DFT results

| crystal | system | functional | remark | Li 1s XPS chemical shift vs. Li on the Mg site (q = -1) [eV] | Li 1s initial-state CLS vs. Li_Mg (q = -1) [eV] | core-hole screening contribution to the Li 1s binding-energy shift with respect to substitutional Li_Mg with charge -1 [eV] |
|---|---|---|---|---|---|---|
| rocksalt MgO | B-on-Mg substitution adjacent to a Li-on-Mg substitution, charge 0, atom: Li with 6 O at 2.00 to 2.24 Å and 1 B at 2.43 Å, part of the defect | r2SCAN ΔSCF | such values missed their lab check, which had only other elements | 0.64 | 0.69 | -0.05 |